Calculated properties

DFT (r2SCAN) run on Lu2O2Te (Pnma) finished: theoretical density = 8.84 g cm⁻³, cohesive energy of the solid = 6.51 eV per atom
DFT (r2SCAN) run on Ca2DyTaO6 (R3) finished: theoretical density = 6.32 g cm⁻³, energy above the convex hull of competing phases = 17 meV/atom
DFT (r2SCAN) run on YAg3 (I4/mmm) finished: theoretical density = 8.51 g cm⁻³, energy above the convex hull of competing phases = 52 meV/atom, cohesive energy of the solid = 3.39 eV per atom, Fermi-level density of states = 0.51 per eV per atom
DFT (r2SCAN) run on W4Pt2C3 (P6_3/mmc) finished: theoretical density = 17.63 g cm⁻³, energy above the convex hull of competing phases = 53 meV/atom, cohesive energy of the solid = 7.52 eV per atom, Fermi-level density of states = 0.37 per eV per atom
r2SCAN+rVV10 run on CaMgC3 (P21/m) finished: theoretical density = 2.62 g cm⁻³, energy above the convex hull of competing phases = 96 meV/atom, cohesive energy of the solid = 5.48 eV per atom
r2SCAN+rVV10 run on CsRh14Te2 (P4/mmm) finished: theoretical density = 10.35 g cm⁻³, energy above the convex hull of competing phases = 57 meV/atom, cohesive energy of the solid = 5.26 eV per atom, Fermi-level density of states = 1.02 per eV per atom
DFT (r2SCAN) run on W9Tc11Zn3Si37 (P4mm) finished: theoretical density = 8.34 g cm⁻³, energy above the convex hull of competing phases = 47 meV/atom, cohesive energy of the solid = 5.67 eV per atom, Fermi-level density of states = 0.21 per eV per atom
DFT (r2SCAN) run on RbTaO3 (Pm-3m) finished: theoretical density = 7.96 g cm⁻³, energy above the convex hull of competing phases = 24 meV/atom, cohesive energy of the solid = 6.28 eV per atom
DFT (r2SCAN) run on Pb2Al6SnSi6O24 (P-3) finished: theoretical density = 3.86 g cm⁻³, energy above the convex hull of competing phases = 22 meV/atom, cohesive energy of the solid = 6.12 eV per atom
r2SCAN+U run on Ba2ScMoO6 (I4/mmm) finished: theoretical density = 6.16 g cm⁻³, energy above the convex hull of competing phases = -5 meV/atom
DFT (r2SCAN) run on RuRh2Si4 (I4122) finished: theoretical density = 6.87 g cm⁻³, cohesive energy of the solid = 5.77 eV per atom, Fermi-level density of states = 0.015 per eV per atom
DFT (r2SCAN) run on FeTi6N4 (Cmcm) finished: theoretical density = 5.56 g cm⁻³, energy above the convex hull of competing phases = 44 meV/atom, cohesive energy of the solid = 6.21 eV per atom, Fermi-level density of states = 0.44 per eV per atom